Simulation summary

Calculations on a Cl atom (bonded to Ti of the surface) of reacted SiMe3Cl (split into C3H9Si (on O) and Cl (on Ti)) on bare anatase TiO2(101) (coverage 0.86 per nm²) with r2SCAN ΔSCF on r2SCAN+rVV10 geometries (remark: its lab check passed, but had no case like this; other products may be lower) yield a Cl 2p3/2 BE (vs. E_vac of the adsorbate-free surface, one-point calibration to experiment) of 203.17 eV. With ωB97X-D3(BJ), we obtain for gaseous GeMe3(OSiMe3) (name: trimethyl(trimethylsiloxy)germane) a Ge(center)–C(ligand) distance of 1.945 Å, a r(Ge-O) of 1.783 Å, a min ∠C-Ge-C of 111 deg, a largest C–Ge–C bond angle of 112 deg, a minimum C-Ge-O angle of 105 deg and a max. bond angle C-Ge-O of 109 deg.